Ga2AlBN2As2 (space group Pm) by WC (remark: doubtful: it includes the strain energy of another functional's geometry) => GaAlNAs–GaBNAs mixing energy (P3m1 endmembers as reference) 46.66 meV/atom